clean nickel (111) surface, ordered monolayer of the amine C10H6F17N (R-NH2 → RNH2*, R = 1H,1H,2H,2H-perfluorodecyl), 2.4 molecules per nm², 1 per cell
functional: optB88-vdW on rev-vdW-DF2 geometries
remark: not checked against measurements; uncertain by about 0.2 μB
coating-induced spin moment change of the ferromagnetic slab: -0.2 μB per molecule